r²SCAN+rVV10 predicts that the (111) surface of PbK2O3 (#36) has a surface energy per unit area of 0.67 J m⁻².